First-principles data

formula, system, method, remark, s contribution to the local spin moment in the PAW sphere [electrons], p-orbital spin population in the atom's PAW sphere [electrons], l = 2 spin population in the atom's PAW augmentation sphere [electrons]
am-InGaZnO₄, "Zn atom (neighbours O at 2.07, 2.08, 2.10 and 2.15 Å; H at 1.65 Å; nearest metal Zn at 2.74 Å; 1.65 Å from the defect) at an O vacancy holding one H (charge 0; as H on metal; the missing O was bonded to 1 In and 3 Zn; nearest metals In at 1.6 Å, Zn at 2.2 Å, Zn at 2.3 Å, Zn at 3.0 Å and In at 3.2 Å)", r2SCAN, a learned potential made the glass; it may ionize in a larger cell; this form is never the stable one in HSE06, 0.047, 0.032, 0.009